DFT results

According to HSE06-D3(BJ)//r2SCAN+rVV10, the etch reaction ZrF4(s) + iPrOH(g) → ZrF3(OiPr)(g) + HF(g) of bulk ZrF₄ crystal in C2/c (remark: only r2SCAN+rVV10 has a lab check's verdict) has an overall reaction energy, normalized per atom removed of 2.57 eV.
At the rev-vdW-DF2 on r2SCAN+rVV10 geometries level, one S atom on suspended single-layer hexagonal BN containing a one-ring (six-atom) vacancy with 6 edge atoms each passivated by a single H (remark: r2SCAN+rVV10 missed the one such barrier measured; bonds of the sheet break open; the atom probably desorbs more easily than it passes; partly strain, at r2SCAN+rVV10's lattice constant) shows an activation barrier for migration from the landing site through the 2D layer of 1.92 eV.